DFT results

Cd5S3Se2 (Cm), P incorporated on the S sublattice (site 1 of 2), 1 in 9
functional: DFT-r2SCAN
substitution energy: 2.54 eV

Ag-Cu-In compound AgCuIn4 (Cccm), Ni incorporated on the Cu sublattice, 1 in 6
functional: r2SCAN+rVV10
substitution energy: -0.29 eV

zirconium rhodium platinum silicide (Zr2RhPt3Si4) (P-4m2), Sc incorporated on the Zr sublattice, 1 in 8
functional: DFT-r2SCAN
substitution energy: -0.26 eV

V-Cr-Mn compound V3Cr3Mn2 (Pmmm), Sn incorporated on the Cr sublattice (next to 2 Cr and 6 V), 1 in 12
functional: BLYP
remark: doubtful: it includes the strain energy of another functional's geometry
substitution energy: 2.07 eV

Pb8Sn2S5Se5 (P-1), In incorporated on the Sn sublattice, 1 in 4
functional: DFT-r2SCAN
substitution energy: 0.06 eV

Mg2SnSiN4 (I-4), Al incorporated on the Si sublattice, under -1.5% of biaxial strain in the (001) plane, 1 in 4
functional: DFT (LDA)
remark: doubtful: it includes the strain energy of another functional's geometry
substitution energy: 2.43 eV

Sr4Hf3ZrO12 (P-1), P substituting for O (site 6 of 6), 1 in 24
functional: DFT-HSE06
remark: doubtful: two programs disagree under PBEsol
substitution energy: 7.75 eV

copper zinc arsenide (CuZnAs) (F-43m), Cd incorporated on the Zn sublattice, 1 in 8
functional: SevenNet-l3i5 (machine-learned potential)
substitution energy: 0.25 eV

In2Al3As2Sb3 (Cm), Se substituting for As (next to 1 Al and 3 In), 1 in 6
functional: DFT-HSE06
remark: doubtful: it includes the strain energy of another functional's geometry
substitution energy: 0.42 eV

La2Ni2GeSi (P4mm), Cu incorporated on the Si sublattice, 1 in 4
functional: DFT-r2SCAN
substitution energy: 1.68 eV

Ge3Si5 (I-42m), P substituting for Ge (site 1 of 2), 1 in 12
functional: DFT-HSE06
remark: doubtful: it includes the strain energy of another functional's geometry
substitution energy: 0.53 eV

AgAlS2 (silver aluminum sulfide) (P3m1), Hg incorporated on the Al sublattice, 1 in 9
functional: AM05
remark: doubtful: it includes the strain energy of another functional's geometry
substitution energy: 3.31 eV

nickel aluminum germanide (Ni5Al2Ge) (C2/m), As incorporated on the Ge sublattice, 1 in 4
functional: DFT (LDA)
remark: doubtful: it includes the strain energy of another functional's geometry
substitution energy: 0.32 eV

W-Mo-Ru-Co compound WMoRu5Co (Amm2), Pd incorporated on the Co sublattice, 1 in 4
functional: r2SCAN+rVV10
remark: doubtful: it includes the strain energy of another functional's geometry
substitution energy: -0.35 eV

bcc sodium, substitutional Zr, 1 in 32
functional: DFT-HSE06
remark: doubtful
substitution energy: 3.55 eV

zirconium palladium germanide (ZrPdGe) (Pnma), Sn incorporated on the Ge sublattice, 1 in 8
functional: r2SCAN+SOC
remark: doubtful: it includes the strain energy of another functional's geometry
substitution energy: 0.87 eV